Calculated properties

crystal & symmetry & system & theory & remark & result \\
\hline
W2Al5 & P4/mbm & (100) facet, 18.2 Å thick layer & MS0 & doubtful: it includes the strain energy of another functional's geometry & surface energy 2.17 J/m^2 \\
Cu4Zn3Al2 & P-3m1 & (10-10) surface, 10.8 Å film & DFT (LDA) & - & electronic density of states near the Fermi level (within about 0.2 eV) 0.316 states/eV per atom \\
Mg3Zn4O7 & C2/m & neutral Zn vacancy (site 2 of 2), 28-atom cell & DFT (PBEsol) & - & net magnetic moment of the simulation cell (spin only) 1.9 Bohr magnetons; maximum site-projected spin moment 0.261 Bohr magnetons \\
Ba2N6BrCl & Pm & - & PBEsol+D3 & - & electron effective mass m* 0.98 mₑ \\
LaAuSTe & Pbcm & neutral Te interstitial, 32-atom cell, from the pure elements & vdW-DF3-opt2 & doubtful: it includes the strain energy of another functional's geometry & E_f 1.88 eV \\
In4S3Se3 & Pm & isolated sheet, thickness 1 layer & r2SCAN+D3(BJ)-ATM+SOC & doubtful: it includes the strain energy of another functional's geometry & ΔEf -0.66 eV atom⁻¹ \\
ZrNbNO3 & P2_1 & (100) facet, 10.0 Å thick layer & hybrid DFT (HSE06) & - & calculated minimum vertical band gap 3.909 eV \\
HgZn2Se3 & Cc & (010) facet, 12.3 Å thick layer & r2SCAN+rVV10 & - & ionisation energy 5.82 eV \\
Pd3Au3Ag3In4Sn2 & R3 & - & DFT (r2SCAN) & - & calculated energy gap 0.00 eV \\
HgZn5S3Te3 & P3m1 & aluminum replacing zinc (site 1 of 5), 1 of 15 replaced & DFT (LDA) & - & calculated HOMO-LUMO gap 0.000 eV \\
SrHg2In2 & I4/mmm & - & PET-OMat-S (machine-learned potential) & - & mean atomic volume 28.6 Å3/atom \\
K2Na2SSe & P4mm & iodine replacing sulfur, 1 of 4 replaced & DFT (PBEsol) & - & calculated widest band gap in the vicinity of the Fermi level 1.888 eV; calculated HOMO-LUMO gap 0.000 eV \\
Mo3Ag & Cmmm & (010) facet, 8.7 Å thick layer & PET-OMat-S (machine-learned potential) & - & surface energy 1.97 J/m^2 \\
BaCaSn & Pnma & (001) facet, 4.8 Å thick layer & DFT (r2SCAN) & - & surface energy 0.47 J/m^2 \\
Heusler ScPd2Al & Fm-3m & - & r2SCAN+SOC & doubtful: it includes the strain energy of another functional's geometry & ΔEf -0.98 eV atom⁻¹ \\
α-CuGaO2 & - & molybdenum replacing gallium, x_Mo = 14.3% & LDA+U & - & calculated HOMO-LUMO gap 0.000 eV \\
Mg4VO5 & I4/m & (001) facet, 8.5 Å thick layer & rMS-RPBEl & not the ground state; doubtful: it includes the strain energy of another functional's geometry & surface energy 0.81 J/m^2 \\
Y2PdGa & P4/mmm & (110) facet, 12.4 Å thick layer & hybrid DFT (HSE06) & - & workfunction 3.41 eV \\
YbF3 & Pnma & (010) surface, 6.8 Å film & DFT (PBEsol) & - & workfunction 8.25 eV \\
RuSn & Pm-3m & - & DFT (r2SCAN) & - & ΔEf -0.06 eV atom⁻¹ \\
ZrGeO4 & C2/c & manganese replacing zirconium, 1 of 4 replaced & DFT (r2SCAN) & - & substitution energy E_sub 7.82 eV \\
full-Heusler ZrNi2Ga & - & (110) facet, 8.5 Å thick layer & DFT (r2SCAN) & - & ⟨dNN⟩ 2.520 Å; distance between the top and bottom atomic planes of the slab 6.815 Å; minimum atomic pair distance r_min 2.511 Å \\
Mn2Ge & I4/mmm & (001) facet, 6.1 Å thick layer & DFT (PBEsol) & - & electronic density of states near the Fermi level (within about 0.2 eV) 0.776 states/eV per atom; spin polarization ratio near the Fermi energy 29.56 %; maximum site-projected spin moment 2.719 Bohr magnetons \\
Sc3ZnN & R-3c & - & MACE-MPA-0 (machine-learned potential) & - & stiffness matrix element C11 188.4 GPa; stiffness matrix element C12 64.17 GPa; stiffness matrix element C13 46.11 GPa; stiffness matrix element C33 194.2 GPa; stiffness matrix element C44 -37.80 GPa \\
1T-PtSe2 & P-3m1 & V substituting for Pt, 1 in 9 & r2SCAN+D3(BJ) & - & lattice constant a 3.722 Å; c 5.236 Å; avg. dopant–NN distance (6 neighbors) 2.526 Å; atomic volume change ΔΩ/Ω0 -0.900 % \\
H2InAsO5 & P-1 & - & hybrid DFT (HSE06) & - & calculated widest band gap in the vicinity of the Fermi level 4.422 eV; calculated HOMO-LUMO gap 4.422 eV \\
Zr2GaC & R3m & - & hybrid DFT (HSE06) & - & electronic density of states near the Fermi level (within about 0.2 eV) 0.240 states/eV per atom; average Fermi velocity 6.282 10⁵ m/s \\
ReSSe & I-4m2 & neutral H interstitial, 24-atom cell, from the pure elements & DFT (r2SCAN) & - & E_f 1.27 eV \\
CaPd2Au4 & I4/mmm & (101) surface, 4.2 Å film & DFT (PBEsol) & - & workfunction 5.14 eV \\
NiBF5 & C2/c & chlorine replacing fluorine (site 1 of 3), 1 of 20 replaced & DFT (r2SCAN) & not the ground state & calculated widest band gap in the vicinity of the Fermi level 2.314 eV; calculated HOMO-LUMO gap 2.314 eV \\
Ni3N & P6_322 & zinc replacing nickel, 1 of 18 replaced & hybrid DFT (HSE06) & - & electronic density of states near the Fermi level (within about 0.4 eV) 0.313 states/eV per atom \\
AuSnSbTe3 & P2_1/m & (010) facet, 6.4 Å thick layer & mTASK & - & electron affinity χ 3.77 eV \\